When RbGaTe (rubidium gallium telluride) (space group Cmcm, #63) is calculated with r2SCAN+rVV10, the DOS at E<sub>F</sub> with SOC is 0.05 per eV per atom. We ran r2SCAN on Ti<sub>4</sub>Ni<sub>2</sub>Pt<sub>3</sub> intermetallic (space group C2/m, #12) and found that its DOS at E<sub>F</sub> with SOC is 0.79 per eV per atom and its E<sub>coh</sub> (SOC) is 5.53 eV/atom.